DFT results

ωB97M-V/SMD//B3LYP-D4 run on W-O hydrolysis step in acidic wet etching of WO3 (modeled by the WO2(OH)-OWO2OH cluster) with aqueous H3O⁺, +1 explicit H2O, [etchant] = 1 M, hydrolytic route (remark: this method missed its lab check; rough, as its top isn't a saddle; the metal has fewer neighbors than in many solids, so may react far more easily than its film; the metal may hold too few waters; with so few waters the barrier may be far off; ωB97M-V's barriers on metals are below measured ones; forms with a further bridge, which can be much lower, were left out) finished: maximum Gibbs energy rise from the reactants or any minimum to a later transition state at 25 °C = 43.3 kJ mol⁻¹, common logarithm of the transition-state theory (TST) rate per bond per second in 1 molar etchant at 25 °C = 5.2
HSE06 run on c-Si, defect pair of a substitutional Au impurity and the vanadium interstitial, charge +2, spin 1, about C2v symmetry, nucleus: Au with 4 Si at 2.42 to 2.48 Å and 1 V at 2.75 Å, part of the defect, 2.75 Å from the atom with the most spin (remark: transition-metal guests' couplings missed their lab check) finished: isotropic hyperfine parameter a for ¹⁹⁷Au = 6.25 MHz, b(¹⁹⁷Au) (A_∥ = A_iso + 2b) = -5.09 MHz
HSE06 run on rutile SnO2 [P42/mnm], F on O's site next to Ga on Sn's site, in its lowest form at each charge (remark: the supercell may bias an open shell's anisotropy; not checked against measurements) finished: change in defect formation energy at -1.5% volumetric strain under hydrostatic deformation, charge state +1, Fermi level at the VBM = -51 meV, change in defect formation energy at +1.5% volumetric strain under hydrostatic deformation, charge state +1, Fermi level at the VBM = 41 meV, change in defect formation energy at -2% biaxial strain in the (001) plane for charge state +1, with the Fermi level at the VBM = -101 meV, change in defect formation energy at +2% biaxial strain in the (001) plane for charge state +1, with the Fermi level at the VBM = 31 meV, formation energy change ΔE_form at the VBM for defect charge +1 (uniaxial stress ∥ [100], -1% strain) = -11 meV, formation energy change ΔE_form at the VBM for defect charge +1 (uniaxial stress ∥ [100], +1% strain) = 4 meV
RPBE at r2SCAN's lattice run on zinc-blende GaP [F-43m, cubic], defect pair of a N-on-P substitution and a Te-on-P substitution (NP–TeP), charge +1, Cs symmetry, local vibrational mode: the 2nd highest of 3 finished: harmonic vibrational frequency (64-site supercell, single k-point) = 472 1/cm
r2SCAN with a full core hole run on non-crystalline Ga-Zn oxide of metal composition Ga:Zn = 2:1, O atom (neighbours Ga at 1.83 Å (which has 3 O), Ga at 1.98 Å (5 O), Ga at 2.07 Å (5 O); 2.87 Å from the defect) at an O vacancy (charge 0; the missing O was bonded to 2 Ga and 1 Zn; nearest metals Ga at 1.5 Å, Ga at 1.6 Å, Zn at 1.6 Å, Zn at 3.7 Å and Ga at 3.8 Å) (remark: such values missed their lab check; a learned potential made the glass) finished: O K-edge absorption onset shift relative to the same atom without the defect = -0.75 eV, O K-edge NEXAFS centroid shift referenced to the same atom without the defect = 0.03 eV
r2SCAN+rVV10 run on α-cristobalite SiO2(101) surface with 4.9 single silanol groups/nm², reaction O-GaMe2* + glycol → O-GaMe(OCH2CH2OH)* + CH4 (co-reactant's ligand exchange; following O-H* + GaMe3 → O-GaMe2* + CH4; the grafted Ga is bonded to one O and one OH of the surface), 1.63 nm² surface cell finished: length of the new gallium–oxygen bond in the reaction product = 1.83 Å, length of the new hydrogen–oxygen bond in the reaction product = 0.97 Å
rev-vdW-DF2//r2SCAN+rVV10 run on clean GaAs(111)B-2×2, neutral Cd atom on Ga's site, 1.66 nm² cell (remark: r2SCAN+rVV10 missed its lab check) finished: segregation energy from the 6th to the 2nd atomic layer, negative if favorable = -0.13 eV, E_seg, 6th → 4th layer (negative if favorable) = -0.10 eV
r2SCAN on r2SCAN+rVV10 geometries run on TiSi2O6 with an amorphous structure, one CH4 molecule (remark: not checked against measurements; a learned potential made the glass; in some cells counted from a lower form of the glass) finished: ΔE_sol (free gas → lowest-energy site, negative if exothermic, median over 5 cells) = -0.05 eV
TASK run on an O vacancy with added 2 H near the interface of SiO2 on 4H-SiC(11-20), 0.6 Å into the amorphous SiO2 from interface 1 (remark: one site in one model; the passivant doesn't stay bonded at the defect; the defect moves or rebonds away from this site; the same calculation in HSE06 missed its lab check) finished: +1/0 trap level above the valence band edge of 4H-SiC = 0.89 eV
r2SCAN run on orthorhombic (oIII, Pca2_1) Hf0.5Zr0.5O2 with 3.12% of its oxygen sites left vacant without charge compensation, polar-phase (111) in-plane lattice, ε_∥ = 0%, this phase in its lowest-energy epitaxial orientation, single quasirandom Hf16Zr16O62 supercell (remark: not checked against measurements) finished: total energy difference with respect to the Pca2_1 ferroelectric film = 0.0 meV per formula unit
r2SCAN with HSE06 band edges run on MgZnO2 [Pmc21], interstitial Ru, an ordered alloy (remark: a lower state may be missing; less sure for a partly filled d or f shell; an unsure finite-size correction; a charge may not be stable; the host's gap may be too narrow) finished: (+/2+) thermodynamic transition level above the valence band edge = 2.91 eV, (+/2+) thermodynamic transition level below the conduction band edge = 0.96 eV
RPBE//r2SCAN+rVV10 run on adsorbate-free InP(110), reaction CBr4(g) → CBr3* + Br* (dissociative adsorption; CBr3 goes to the P atom and Br to the In atom) at two top atoms that face each other across a trough (bare In and bare P), surface cell area 1.47 nm² (remark: not checked against measurements) finished: adsorption energy prior to reaction, negative for binding = 0.10 eV, reaction energy for the lowest-energy site found, from separated reactants to product = -0.68 eV